{"formula": "Zr₃CrIn₂C₂", "sg": "P3m1", "xc": "r2SCAN", "net spin moment [Bohr magnetons per atom]": 0.3}
{"formula": "Pt₃Ni₄Cu", "sg": "I4/mmm", "xc": "PBEsol", "net spin moment [Bohr magnetons per atom]": 0.4}
{"formula": "D019 Ni₃In", "case": "(0001) biaxial strain, ε = +1.5%", "xc": "HSE06", "net spin moment [Bohr magnetons per atom]": 0.4}
{"formula": "MnRh4Au", "sg": "P-1", "xc": "PBEsol", "net spin moment [Bohr magnetons per atom]": 0.0}
{"formula": "Cu₄AlGaO₇", "sg": "P6₃/mmc", "xc": "revTPSS", "net spin moment [Bohr magnetons per atom]": 0.3}
{"formula": "PtNO2F6", "sg": "Cmmm", "case": "+0.8% uniaxial strain along [010]", "xc": "HSE06+D3(BJ)", "net spin moment [Bohr magnetons per atom]": 0.1}
{"formula": "Co₇AuIn₄", "sg": "P6̄m2", "xc": "AM05", "net spin moment [Bohr magnetons per atom]": 0.8}
{"formula": "UCoAl₄", "sg": "P6̄2m", "case": "uniaxially strained by +3% along [0001]", "xc": "r2SCAN", "remark": "doubtful", "net spin moment [Bohr magnetons per atom]": 0.4}